Computed values

Within optB86b-vdW on r2SCAN geometries, Be on Os's site in Os in P63/mmc (remark: not checked against measurements) is found to have a solution energy of Be relative to bulk Be of 1.01 eV. Within optB86b-vdW on r2SCAN geometries, Ge at an interstitial site (Ge_{i}) in ZrB2 in P6/mmm (remark: not checked against measurements; may not be converged with the cell's size; it pushes an atom of B off its site) is found to have a solution energy of Ge relative to bulk Ge of 8.42 eV. A substitutional Y impurity at the Si site (YSi) in TiSi2 in Cmcm (the lowest of the inequivalent sites) was studied in optB86b-vdW on r2SCAN geometries (remark: not checked against measurements), where its Y impurity formation energy, referenced to bulk Y and bulk Si equals 1.96 eV. C at an interstitial site (C_{i}) in TiCo in Pm-3m (most stable site, C next to 2 Co and 4 Ti, C taken from CH4 with release of H2) was studied in DFT (r2SCAN) (remark: not checked against measurements; run without spin, though r2SCAN and PBEsol would make the crystal ferromagnetic), where its solution energy without ZPE correction equals 0.13 eV and its E_sol (with ZPE) equals -0.42 eV. Within optB86b-vdW on r2SCAN geometries, a substitutional Re impurity at the Ni site (ReNi) in Ni2Si in Pnma (the lowest of the inequivalent sites, rich limits set by the pure elements or spontaneous vacancies, ignoring other compounds) (remark: not checked against measurements) is found to have a heat of solution of bulk rhenium at the Ni-rich limit of 1.03 eV and a heat of solution of bulk rhenium at the Si-rich limit of 0.23 eV. A substitutional Zn impurity at the N site (ZnN) in Ta4N5 in I4/m (the lowest of the inequivalent sites) was studied in DFT (r2SCAN) (remark: not checked against measurements), where its solution energy of Zn relative to bulk Zn and N2 equals 4.22 eV. sp²-bonded amorphous BN with a single Sb interstitial (charge +1, Fermi level at mid-gap, mean over cells' lowest sites) was studied in DFT (r2SCAN) (remark: not checked against measurements; the glass is a bond-switching model; the guest binds to a flaw of the glass in some cells; the glass settled further in some cells), where its E_sol (ref. bulk Sb) equals 1.85 eV and its solution energy referenced to the isolated Sb atom equals -0.69 eV. Y on Mo's site in Mo2C in Pbcn was studied in RPBE on r2SCAN geometries (remark: not checked against measurements), where its Y impurity formation energy, referenced to bulk Y and bulk Mo equals 0.70 eV. A substitutional Cr impurity at the W site (CrW) in WN in Pm-3m was studied in optB86b-vdW on r2SCAN geometries (remark: not checked against measurements), where its Cr impurity formation energy, referenced to bulk Cr and bulk W equals 0.49 eV. Within RPBE on r2SCAN geometries, gallium interstitial in amorphous NbN (relaxed from the largest voids, mean over sites) (remark: not checked against measurements; a learned potential made the glass; an estimate, as the glass settled further at some sites) is found to have an E_sol (ref. bulk Ga) of 1.23 eV. A substitutional Hf impurity at the Zr site (HfZr) in ZrSi2 in Cmcm (rich limits set by the pure elements or spontaneous vacancies, ignoring other compounds) was studied in PBEsol on r2SCAN geometries (remark: not checked against measurements), where its heat of solution of bulk hafnium at the Zr-rich limit equals 0.29 eV and its heat of solution of bulk hafnium at the Si-rich limit equals -1.99 eV. Zr on Al's site in RhAl in Pm-3m was studied in optB86b-vdW on r2SCAN geometries (remark: not checked against measurements), where its Zr impurity formation energy, referenced to bulk Zr and bulk Al equals 0.91 eV. an extra Ti atom in porous OSG (SiCOH) with CH3:Si = 2:3 (charge 0, mean over cells' lowest sites) was studied in r2SCAN+rVV10 on r2SCAN geometries (remark: not checked against measurements; the glass is a bond-switching model), where its E_sol (ref. bulk Ti) equals 2.03 eV and its solution energy referenced to the isolated Ti atom equals -2.84 eV. A substitutional Os impurity at the vanadium site (Os_{V}) in AlV2C in P63/mmc was studied in DFT (r2SCAN) (remark: not checked against measurements), where its Os impurity formation energy, referenced to bulk Os and bulk V equals 1.46 eV. I trapped at a vacancy of Al in AlNi3 in Pm-3m (I next to 12 Ni, including the vacancy's formation, I taken from HI with release of H2, removed Al referred to the pure element) was studied in RPBE on rescaled r2SCAN geometries (remark: not checked against measurements; run without spin, though r2SCAN would give the crystal moments), where its solution energy without ZPE correction equals 3.87 eV and its heat of solution with the ZPE correction calculated in r2SCAN equals 3.89 eV. Within DFT (r2SCAN), boron interstitial in amorphous Zr41Si11N48 (relaxed from the largest voids, mean over sites) (remark: not checked against measurements; a learned potential made the glass) is found to have an E_sol (ref. bulk B) of 0.51 eV. Cl trapped at a vacancy of Hf in HfN in Fm-3m (Cl next to 6 N and 4 Hf, including the vacancy's formation, Cl taken from Cl2 gas, removed Hf referred to the pure element) was studied in PBEsol on rescaled r2SCAN geometries (remark: not checked against measurements), where its solution energy without ZPE correction equals 5.59 eV and its heat of solution with the ZPE correction calculated in r2SCAN equals 5.63 eV. Within optB86b-vdW on r2SCAN geometries, a substitutional Co impurity at the Ta site (CoTa) in TaN in P-62m (the lowest of the inequivalent sites, rich limits set by the pure elements or spontaneous vacancies, ignoring other compounds) (remark: not checked against measurements; may not be converged with the cell's size) is found to have a heat of solution of bulk cobalt at the Ta-rich limit of 3.08 eV and a heat of solution of bulk cobalt at the N-rich limit of 0.40 eV. Within PBEsol on rescaled r2SCAN geometries, C trapped at a vacancy of Al in AlTiN2 in I41/amd (C next to 1 N, host N displaced off the lattice sites, including the vacancy's formation, C taken from diamond, removed Al referred to the pure element) (remark: not checked against measurements; a site further from the vacancy may bind it more) is found to have a solution energy without ZPE correction of 6.27 eV. A substitutional Ti impurity at the Al site (TiAl) in Al3Ni2 in P-3m1 (the lowest of the inequivalent sites, rich limits set by the pure elements or spontaneous vacancies, ignoring other compounds) was studied in DFT (r2SCAN) (remark: not checked against measurements), where its heat of solution of bulk titanium at the Ni-rich limit equals -0.37 eV and its heat of solution of bulk titanium at the Al-rich limit equals 0.70 eV. Within PBEsol on rescaled r2SCAN geometries, O trapped at a vacancy of Si in TaSi2 in P6222 (O next to 1 Si, including the vacancy's formation, O taken from O2 gas, removed Si referred to the pure element) (remark: not checked against measurements) is found to have a solution energy without ZPE correction of 0.49 eV and a heat of solution with the ZPE correction calculated in r2SCAN of 0.52 eV. Within RPBE on r2SCAN geometries, lithium interstitial in amorphous TaB2 (relaxed from the largest voids, mean over sites) (remark: not checked against measurements; a learned potential made the glass; the glass settled further at some sites) is found to have an E_sol (ref. bulk Li) of -0.08 eV. Within DD-PBE0 on r2SCAN geometries, an extra Sb atom in hydrogenated amorphous silicon carbide (SiC:H) with 42% H (charge 0, mean over cells' lowest sites) (remark: not checked against measurements; the glass is a bond-switching model) is found to have a solution energy referenced to the isolated Sb atom of -0.55 eV. Within DFT (r2SCAN), Cr on Nb's site in Nb4N3 in I4/mmm (the lowest of the inequivalent sites, rich limits set by the pure elements or spontaneous vacancies, ignoring other compounds) (remark: not checked against measurements) is found to have a heat of solution of bulk chromium at the Nb-rich limit of 1.10 eV and a heat of solution of bulk chromium at the N-rich limit of -0.53 eV.